Simulation summary

r2SCAN+rVV10 run on Ti2AsTe2 (space group R-3m, rhombohedral) finished: field gradient Vzz (Ti) = -1.48 ×10²¹ V/m², field gradient's asymmetry (Ti) = 0.00, quadrupole coupling size (Ti) = 8.86 MHz, highest NQR line (Ti) = 1.90 MHz, field gradient Vzz (As) = -0.48 ×10²¹ V/m², field gradient's asymmetry (As) = 0.00
r2SCAN + spin-orbit coupling run on C22H15NOS (space group P-1) finished: valence spin splitting = 0.00 meV, valence spin splitting coefficient α = 0.00 eV Å, conduction spin splitting = 0.00 meV, conduction spin splitting coefficient α = 0.00 eV Å